When a C vacancy near the interface of SiO2 on 4H-SiC(1-100) (2.0 Å into the 4H-SiC from interface 1, at a site bonded to 4 Si) is calculated with DFT-r2SCAN (remark: one site in one model; a metastable level in HSE06; the same calculation in HSE06 missed its lab check), the defect level (0/-1) above E$_V$ of 4H-SiC is 2.44 eV and the defect level (-1/-2) above E$_V$ of 4H-SiC is 2.52 eV.